DFT results

(0001) face of ruthenium with 0.25 monolayer of atomic oxygen in a (2×2) superstructure on threefold hcp sites, reaction SiMe3(NMe2) → SiMe3* + NMe2* (dissociative adsorption), 1.01 nm² cell
functional: rev-vdW-DF2//r²SCAN+rVV10
remark: r2SCAN+rVV10 missed its lab check on barriers; a higher saddle may lie on the way
forward reaction barrier from the adsorbed state: 0.77 eV
E_TS − E(separated reactants): -0.25 eV
reverse barrier: 1.18 eV
energetic span of the reaction path (largest rise from any state to a later one): 0.77 eV

amorphous HfO2 with 6.7 OH per nm², reaction OH* + SiMe3(NHSiMe3) → hmds* + H2O (SiMe3(NHSiMe3) = hexamethyldisilazane), 1.19 nm² cell
functional: r²SCAN+rVV10
remark: this method missed its lab check on barriers; one patch of a glass that a learned potential made
transition-state energy relative to the adsorbed state: 1.09 eV
energy of the transition state with respect to the separated reactants: -0.02 eV

otherwise unpassivated Si(001)-(2×1), reaction Br* + H* → HBr(g) (recombinative desorption) at the two atoms of one dimer (Si-Br and Si-H), 2.36 nm² cell
functional: rev-vdW-DF2//r²SCAN+rVV10
remark: r2SCAN+rVV10 missed its lab check on barriers; a lower path may exist; no saddle was found
activation barrier: 2.73 eV

a-SiO₂ slab with 4.1 surface OH per nm², reaction O-H* + RuO4 → O-RuO3(OH)*, 1.45 nm² cell
functional: ωB97M-V//r²SCAN+rVV10
remark: r2SCAN+rVV10 missed its lab check on barriers; its electronic state is in doubt; one patch of a glass that a learned potential made; the slab has a lower form
transition-state energy relative to the adsorbed state: 1.59 eV
energy of the transition state with respect to the separated reactants: 0.97 eV

AlN(0001), with NH2 on three in four of the top Al atoms and NH3 on the rest, reaction N-H* + HfCpCl3 → N-HfCl3* + CpH (HfCpCl3 = trichloro(cyclopentadienyl)hafnium), 1.00 nm² cell
functional: optB88-vdW//r²SCAN+rVV10
remark: r2SCAN+rVV10 missed its lab check on barriers; the polar slab has an unscreened field; the saddle may be that of another motion
transition-state energy relative to the adsorbed state: 1.48 eV
energy of the transition state with respect to the separated reactants: 0.72 eV

Ge(100)-p(2×2) with tilted dimers and no adsorbates, reaction Hf(NEtMe)4 → Hf(NEtMe)3* + NEtMe* (dissociative adsorption), 1.28 nm² cell
functional: HSE06-D3(BJ)//r²SCAN+rVV10
remark: r2SCAN+rVV10 missed its lab check on barriers; a lower path may exist; crowded by its periodic images
forward reaction barrier from the adsorbed state: 0.86 eV
E_TS − E(separated reactants): -2.01 eV
reverse barrier: 0.38 eV
energetic span of the reaction path (largest rise from any state to a later one): 0.86 eV

bare TiN(100) surface, reaction MoCl5 → MoCl4* + Cl* at a full inhibitor layer of butanal (bound by butanal → C4H7O* + ½ H2; 5.6 per nm²), less one molecule per cell,, 1.78 nm² cell
functional: optB88-vdW//r²SCAN+rVV10
remark: not checked against measurements; from a constrained structure, not a true saddle; its electronic state is in doubt; the adsorbed precursor is ionized, so this holds only at about one per cell
transition-state energy relative to the adsorbed state: 0.54 eV

hydrogen-passivated silicon (001) 2×1 surface with one buried Ge atom just under the reaction site, reaction SiCl2(g) + H* → SiHCl2* (insertion in a surface bond) at a surface Si atom, 2.36 nm² cell
functional: r²SCAN+rVV10
remark: not checked against measurements
forward reaction barrier from the adsorbed state: 0.56 eV
E_TS − E(separated reactants): -0.07 eV
reverse barrier: 1.94 eV
energetic span of the reaction path (largest rise from any state to a later one): 0.56 eV